{"formula": "4H-SiC", "sg": "P63mc", "case": "Mg on Si's site next to interstitial O, 4H polytype, charge -1, spin 1/2, on the quasi-cubic site of Si, about Cs symmetry, nucleus: C with 1 O at 1.35 Å, 2 Si at 1.81 Å and 1 Mg at 2.34 Å, with the most spin", "xc": "r²SCAN on HSE06 geometries", "site spin magnetisation (Voronoi-cell integration) [electrons]": 0.645}
{"formula": "ordered Hf₀.₅Zr₀.₅O₂", "sg": "Pc", "case": "W_{Hf}-v_{Zr}, polar orthorhombic phase, Hf and Zr in alternate (001) planes, charge -3, spin 1/2, about C1 symmetry, nucleus: Zr with 7 O at 2.03 to 2.26 Å, 3.75 Å from the atom with the most spin", "xc": "DD-PBE0 on HSE06 geometries", "site spin magnetisation (Voronoi-cell integration) [electrons]": 0.009}
{"formula": "diamond cubic Si", "sg": "Fd-3m", "case": "Pt on Si's site next to interstitial Li, charge 0, spin 1/2, about C1 symmetry, nucleus: Si with 1 Pt at 2.34 Å, 3 Si at 2.37 to 2.38 Å and 1 Li at 2.66 Å, 2.34 Å from the atom with the most spin", "xc": "DD-PBE0 on HSE06 geometries", "remark": "the ground state is unsure", "site spin magnetisation (Voronoi-cell integration) [electrons]": 0.011}
{"formula": "polar orthorhombic HfO₂", "sg": "Pca2₁", "case": "C_{O}-v_{O}, charge +1, spin 1/2, on the O site with 4 Hf at a mean 2.18 Å and the O site with 4 Hf at a mean 2.18 Å, about C1 symmetry, nucleus: Hf with 5 O at 2.04 to 2.20 Å and 1 C at 2.18 Å, 2.18 Å from the atom with the most spin", "xc": "HSE06", "remark": "this charge is never the stable one; the electron may be partly the host's own", "site spin magnetisation (Voronoi-cell integration) [electrons]": 0.007, "net s-electron spin within the atom's projector augmented-wave sphere [electrons]": -0.001, "integrated d spin density inside the atomic PAW sphere [electrons]": 0.005}
{"formula": "hexagonal La₂O₃", "case": "Al_{La}-v_{O}, charge -2, spin 1, on the O site with 4 La at a mean 2.39 Å, about C1 symmetry, nucleus: La with 7 O at 2.32 to 2.73 Å, 6.76 Å from the atom with the most spin", "xc": "HSE06", "remark": "the ground state is unsure; probably depends on the cell's size", "site spin magnetisation (Voronoi-cell integration) [electrons]": 0.008, "net s-electron spin within the atom's projector augmented-wave sphere [electrons]": 0.001, "integrated d spin density inside the atomic PAW sphere [electrons]": 0.004, "f-electron spin density integrated over the atomic PAW sphere [electrons]": 0.003}
{"formula": "β-N₄Si₃", "case": "C_{N}-Si_{N}, charge -1, spin 1/2, on the N site with 3 Si at a mean 1.73 Å and the N site with 3 Si at a mean 1.73 Å, about C1 symmetry, nucleus: Si with 3 N at 1.74 to 1.79 Å and 1 C at 1.86 Å, 2.79 Å from the atom with the most spin", "xc": "PBEsol on HSE06 geometries", "remark": "this charge is never the stable one", "site spin magnetisation (Voronoi-cell integration) [electrons]": 0.067}
{"formula": "HfO₄Si", "sg": "I4₁/amd", "case": "B_{Si}-F_{O}, charge +1, spin 1/2, about Cs symmetry, nucleus: Si with 4 O at 1.62 to 1.63 Å, 3.2 Å from the atom with the most spin", "xc": "DD-PBE0 on HSE06 geometries", "site spin magnetisation (Voronoi-cell integration) [electrons]": -0.001}